[r2SCAN meta-GGA] hexagonal GaNiPtSc(10-10) surface (No. 186), d_slab = 7.2 Å: vacuum work function = 3.97 eV
[DFT (PBEsol)] tetragonal AsCu4(110) surface (No. 87), d_slab = 12.3 Å: vacuum work function = 4.19 eV
[HSE12] GeSbTe3, Pb substituting for Sb in a sheet, 1 in 8: vacuum work function = 5.20 eV
[PBEsol+SOC] ScZn3Zr, thin (010)-oriented layer, film thickness ~13 Å, plane indexed on the ordered lattice: vacuum work function = 3.10 eV
[BLYP] hexagonal Ir3Ni(11-20) surface (No. 187), d_slab = 8.1 Å: vacuum work function = 4.12 eV
[WC] BaPt2InSn (P21/m), (010) surface, 9.3 Å film: vacuum work function = 3.26 eV
[vdW-DF3-opt1] orthorhombic Cu2La2O5(100) surface (No. 55), d_slab = 10.8 Å: vacuum work function = 3.69 eV
[rev-vdW-DF2] orthorhombic CaPtZn3(110) surface (No. 63), d_slab = 20.5 Å: vacuum work function = 4.06 eV
[DFT (PBEsol)] AgLa2Sn2, thin (100)-oriented layer, approximately 8 Å thick, indexed in the ordered unit cell, with Ce on the outermost La sites: vacuum work function = 2.97 eV
[HSE06 hybrid DFT] orthorhombic Ga3GeLa3(010) surface (No. 44), d_slab = 6.6 Å: vacuum work function = 3.39 eV
[MS0] Zr2C (R-3m), (11-20) surface, 8.3 Å film: vacuum work function = 2.97 eV
[WC] HfTe6Ti2, two-dimensional crystal: vacuum work function = 5.01 eV
[HSE06 hybrid DFT] Mn5Ge, (100) film, about 7 Å thick, with Cu for the outermost Mn (remark: doubtful): vacuum work function = 4.48 eV
[HISS] monoclinic Al8CuRh2(010) surface (No. 12), d_slab = 6.8 Å: vacuum work function = 4.42 eV
[r2SCAN meta-GGA] cubic CoGaLiTa(110) surface (No. 216), d_slab = 8.3 Å: vacuum work function = 3.37 eV
[r²SCAN+D3(BJ)-ATM] tetragonal PtRu(110) surface (No. 129), d_slab = 7.6 Å: vacuum work function = 5.29 eV